DFT results

Task: estimate the hybrid DFT (HSE06) result for rhombohedral Al4C3 in R-3m.
Answer: net magnetization 0.00 μB/atom

Task: estimate the vdW-DF-cx result for anti-PbCl2-type Rb<sub>2</sub>S.
Answer: net magnetization 0.00 μB/atom

Q: What does HSE06+D3 give for CBr<sub>3</sub>F in Pnma?
A: The net magnetization is 0.00 μB/atom.

Task: estimate the DFT-PBEsol result for NdCu₄Hg in F4̄3m, #216 (remark: 4f moments left out).
Answer: net magnetization 0.00 μB/atom

Task: estimate the vdW-DF-cx result for ScIn<sub>2</sub>Se<sub>4</sub> in R-3m.
Answer: net magnetization 0.00 μB/atom

Q: What does r2SCANh give for Rb<sub>2</sub>W(O<sub>2</sub>)<sub>4</sub> in R-3c?
A: The net magnetization is 0.00 μB/atom.

Q: What does r2SCAN+U give for CdI2-type NiO<sub>2</sub>?
A: The net magnetization is 0.00 μB/atom.

Q: What does r2SCAN+rVV10 give for HfSBr in Pmmn?
A: The net magnetization is 0.00 μB/atom.

Q: What does PBE0 give for Hf<sub>3</sub>SnO<sub>8</sub> in P1?
A: The net magnetization is 0.00 μB/atom.

Task: estimate the DFT (r2SCAN) result for TaPt<sub>3</sub> in Pmmn.
Answer: net magnetization 0.00 μB/atom

Task: estimate the hybrid DFT (HSE06) result for zincblende HgS.
Answer: net magnetization 0.00 μB/atom

Q: What does DFT (r2SCAN) give for Cd3BeTe4 in P-43m?
A: The net magnetization is 0.00 μB/atom.

Task: estimate the r2SCAN+rVV10 result for clinopyroxene MgGeO3 in C2/c.
Answer: net magnetization 0.00 μB/atom

Q: What does hybrid DFT (HSE06) give for KYGeS4 in P21?
A: The net magnetization is 0.00 μB/atom.

Task: estimate the hybrid DFT (HSE06) result for CaZr(AsO4)2 in I-4m2.
Answer: net magnetization 0.00 μB/atom

Task: estimate the DFT (r2SCAN) result for Fe3Zn in Cmmm (remark: the magnetic order is undecided).
Answer: net magnetization 0.00 μB/atom

Task: estimate the r2SCAN+rVV10 result for CdAlSbSe in I2<sub>1</sub>2<sub>1</sub>2<sub>1</sub>.
Answer: net magnetization 0.00 μB/atom

Task: estimate the DFT (r2SCAN) result for orthorhombic MnCoSi in Pnma.
Answer: net magnetization 1.32 μB/atom

Q: What does DFT (r2SCAN) give for Hf<sub>2</sub>NbMn<sub>3</sub> in P2<sub>1</sub>/m?
A: The net magnetization is 0.00 μB/atom.

Task: estimate the DFT (r2SCAN) result for Zr<sub>3</sub>V<sub>4</sub>Fe<sub>2</sub> in P-1.
Answer: net magnetization 0.03 μB/atom

Q: What does r2SCAN+rVV10 give for MgSb<sub>2</sub>Se<sub>4</sub> in R-3m?
A: The net magnetization is 0.00 μB/atom.

Q: What does DFT (r2SCAN) give for LaZrSbO<sub>6</sub> in P312?
A: The net magnetization is 0.00 μB/atom.

Task: estimate the r2SCAN+rVV10 result for NbSe<sub>2</sub>I<sub>2</sub> in C2/m.
Answer: net magnetization 0.00 μB/atom

Task: estimate the DFT (r2SCAN) result for Cu23Ag17 in P1.
Answer: net magnetization 0.00 μB/atom